Computed values

[PBEsol] Nb5Ge [P2/m]: cell volume per atom = 17 Å^3/atom